Calculated properties

B5N4Sb (I-4) | PBEsol | hole mass (harmonic mean over directions) 0.852 m_e | shear modulus (Hill average) 207.1 GPa | Young's modulus (Hill average) 484.6 GPa | elastic constant C11 503.3 GPa | elastic constant C12 77.58 GPa
monoclinic BaSrMgTeO₆ (Cm) | PBEsol | volume 12.9 Å³/atom
monoclinic SrPbC₄N₄S₄ (C2), constrained to the BaPbC₄N₄S₄ lattice | HSE06 | lowest optical phonon at the zone centre (negative if imaginary) 38.32 cm⁻¹
Cs3RbNa2As2 (P3m1) | LDA (remark: doubtful: the gap is so narrow that the bands may be crossed or inverted) | computed band gap 0.13 eV